Calculated properties

compound & space group & method & result \\
\hline
CaLa$_5$N$_6$ & C2/m, monoclinic & HSE06 & magnitude of the largest N magnetic moment within atomic spheres 0.23 Bohr magnetons \\
Zn$_3$MnFe$_8$O$_{16}$ & P-4m2, tetragonal & HSE06 & magnitude of the largest Fe magnetic moment within atomic spheres 4.05 Bohr magnetons; magnitude of the largest Mn magnetic moment within atomic spheres 3.95 Bohr magnetons; magnitude of the largest O magnetic moment within atomic spheres 0.29 Bohr magnetons \\
Bi$_2$CoMnO$_6$ & C2/c, monoclinic & HSE06 & magnitude of the largest Mn magnetic moment within atomic spheres 2.74 Bohr magnetons; magnitude of the largest Co magnetic moment within atomic spheres 2.59 Bohr magnetons \\
CsCoF3 & C2/m & HSE06 & magnitude of the largest Co magnetic moment within atomic spheres 2.65 Bohr magnetons \\